Computed values

Q: What does r²SCAN+rVV10 give for CuZn(110) on SrVO3(110) (cubic perovskite type)?
A: The ideal work of separation (W_sep) is 0.80 J/m2, the work of adhesion (limited to the metal's work of cohesion) is 0.80 J/m2, the contact angle is 120 degrees and the interfacial spacing d is 2.04 Å.

Task: estimate the r²SCAN+rVV10 result for Pt3Sn(111) on Si3N4(10−10) (α-silicon nitride structure).
Answer: interfacial spacing d 1.75 Å